DFT results

r²SCAN+rVV10 gives Bi2TeSe5 (#2) a density of 6.80 g/cm³, an energy above competing phases of 12 meV/atom and a cohesive energy of 2.91 eV/atom.